Computed values

rev-vdW-DF2 gives Sb₄S₃Se₂Te (space group #156) a volume of 27.1 Å³ per atom. r²SCAN+D4 gives C₂H₆Hg₂O₆S₂ (space group #15) (remark: doubtful) a hole effective mass (harmonic mean over directions) of 1.213 m_e. WC predicts that CoScC (space group #131) (spins alternating (110) planes) (remark: doubtful: it includes the strain energy of another functional's geometry) has a ΔE vs. the FM-initialized calculation of 4.91 meV per Co atom. DFT (PBEsol) gives RuRbO₃ (space group #166) a mean density of states in a window of roughly ±0.2 eV centred on EF of 0.474 states/eV per atom. DFT (r2SCAN) gives CoIrNiAl (space group Pmmm) a net magnetic moment μ of 0.63 Bohr magnetons per atom. PET-OMat-S (machine-learned potential) predicts that RuNiPd4 (space group Amm2) has a bulk elastic modulus of 177 GPa. AM05 predicts that SnPbZnMgTe₄ (space group #10) (remark: doubtful: it includes the strain energy of another functional's geometry) has a formation energy per atom of -0.37 eV/atom. hybrid DFT (HSE06) predicts that CaCo2AsP (space group I4mm) (remark: doubtful) has a formation energy per atom of -0.64 eV/atom. DFT (PBEsol) predicts that TlAgPdZr (space group #216) has a formation energy per atom of -0.29 eV/atom. WC predicts that Sc4RuNi2Zn (space group R-3m) (remark: doubtful: it includes the strain energy of another functional's geometry) has a formation energy per atom of -0.52 eV/atom. DFT (r2SCAN) gives SiSn (space group #216) (+1.5% biaxial strain in the (111) plane) a volume of 27.8 Å³ per atom. MS2 gives HfVSi4C6 (space group Cm) a largest local magnetic moment (spin contribution) of 0.941 Bohr magnetons.